At the DFT-r2SCAN level, In2KCsF6 in R3 (remark: doubtful: the result may have an error that comes from the set-up or the analysis) shows an average electron effective mass of 0.93 m0.
According to GFN1-xTB (tight binding), ZrS3 in P21/m (remark: doubtful: it relaxed to a cell whose proportions differ from the given one's by over 8%) has an average electron effective mass of 0.88 m0.